Calculated properties

When Rh on Hf's site in monoclinic HfO2 (space group P21/c) (net spin 1 μB at charge 0 and 0 μB at charge -1) is calculated with r²SCAN, the generalised configuration coordinate offset ΔQ between the 0 and -1 charge states is 1.75 amu^½ Å and the maximum ionic displacement between the 0 and -1 charge states is 0.16 angstrom.